{"compound": "In₂Au₂MgSr", "space_group": "P3̄m1", "method": "r²SCAN", "formation energy per atom [eV per atom]": -0.59}
{"compound": "ordered Cs₀.₅K₀.₅TlO", "space_group": "Cm", "method": "MACE-MPA-0 (machine-learned potential)", "remark": "without LO-TO splitting", "ω_max(Γ) [1/cm]": 320}
{"compound": "ordered Ba₀.₅Ca₀.₅WS₄", "space_group": "I4̄", "method": "r²SCAN", "volume per atom [Å³/atom]": 26.6}
{"compound": "ScSeCl", "space_group": "Pmmn", "method": "MS2", "effective mass of electrons [m0]": 1.79}
{"compound": "MgHfSb", "space_group": "P4/nmm", "method": "r²SCAN", "near-Fermi-level density of states (DOS, window half-width ≈ 0.2 eV) [states/eV per atom]": 0.295, "free-carrier plasma energy averaged over all directions [eV]": 3.172, "in-plane Drude plasma frequency [eV]": 3.816, "ωp ∥ c [eV]": 1.025, "bulk resistivity × MFP, directional mean [10⁻¹⁶ Ω m²]": 30.96, "basal-plane resistivity scaling figure of merit (ρ0λ) [10⁻¹⁶ Ω m²]": 21.45}
{"compound": "mercuric cyanamide (HgCN₂)", "space_group": "R3̄m", "method": "mBJ", "calculated lowest direct bandgap [eV]": 2.195}
{"compound": "AuAg₃Ta₄Zr₄", "space_group": "I4mm", "method": "PBEsol", "polycrystalline longitudinal sound velocity [km s⁻¹]": 4.331, "shear sound speed (polycrystalline) [km s⁻¹]": 2.160, "Debye temperature (elastic) [K]": 272.2}
{"compound": "ordered Zn₁.₅Cd₀.₅OS", "space_group": "C2", "method": "r²SCAN+D3(BJ)", "formation energy per atom [eV per atom]": -1.20}
{"compound": "KCuCl2", "space_group": "R-3m", "system": "+1% biaxial strain in the (0001) plane", "method": "r²SCAN", "volume per atom [Å³/atom]": 35.8}
{"compound": "Sr4Zr3PbO12", "space_group": "Im-3m", "method": "MACE-MPA-0 (machine-learned potential)", "minimum optical phonon frequency ω_min at the Γ point (imaginary modes negative) [1/cm]": -171.2}
{"compound": "gallium antimonate (GaSbO₄)", "space_group": "C2/m", "system": "in the ScSbO₄ lattice", "method": "PBEsol", "remark": "doubtful", "static εr": 16.0}
{"compound": "RuNiGe", "space_group": "P4/nmm", "method": "PBEsol", "remark": "without LO-TO splitting", "ω_max(Γ) [1/cm]": 286}